## potassium barium copper phosphide (KBa<sub>3</sub>Cu<sub>3</sub>P<sub>3</sub>) [R3m]
r2SCAN+rVV10 results
bulk modulus B: 32 GPa

## As2 O7 Zn2 [Fdd2]
Slack's formula on r2SCAN's elastic constants results
Slack-model lattice thermal conductivity κ<sub>L</sub> at room temperature: 2.1 W m⁻¹ K⁻¹

## K2 Mg1 S4 Si1 [P4/nbm]
r2SCAN+rVV10 results
bulk modulus B: 32 GPa

## Ge2 Li8 Se7 Te1 [Pmn2<sub>1</sub>]
r2SCAN+rVV10 results
crystal density: 3.52 g/cc
E<sub>hull</sub> (compound itself excluded from the hull): 10 meV atom⁻¹
atomisation energy per atom: 3.40 eV/atom

## Nb<sub>4</sub>SiC<sub>3</sub> MAX phase
r2SCAN results
net magnetic moment μ: 0.0 Bohr magnetons per atom

## barium magnesium chloride (Ba<sub>2</sub>MgCl<sub>6</sub>) [P-3]
r2SCAN+rVV10 results
net magnetic moment μ: 0.0 Bohr magnetons per atom

## Co2WN3 [Imm2]
r2SCAN results
theoretical bandgap energy: 0.0 eV

## GaCH<sub>3</sub>Te [C2]
r2SCAN+rVV10 results
heat of formation: -0.3 eV/atom